{"compound": "baddeleyite (zirconium(IV) oxide)", "system": "chromium-on-zirconium substitution (CrZr), charge -1, spin 3/2, about C1 symmetry, nucleus: Zr with 7 O at 2.05 to 2.27 Å, 3.12 Å from the atom with the most spin", "method": "HSE06", "remark": "hardly checked against measurements for such a metal; the isotropic part is numerically unsure by about 3 MHz; the isotropic part lacks core polarization", "isotropic component of the ⁹¹Zr hyperfine tensor [MHz]": -3.91}
{"compound": "hafnium zirconate", "space_group": "#7", "system": "scandium-titanium pair (ScHf–TiHf), polar orthorhombic phase, Hf and Zr in alternate (001) planes, charge 0, spin 1/2, about C1 symmetry, nucleus: Zr with 7 O at 2.02 to 2.29 Å, 2.28 Å from the atom with the most spin", "method": "HSE06", "remark": "hardly checked against measurements for such a metal; a lower, rearranged state exists; the isotropic part is numerically unsure by about 3 MHz; the isotropic part lacks core polarization", "isotropic component of the ⁹¹Zr hyperfine tensor [MHz]": 7.49}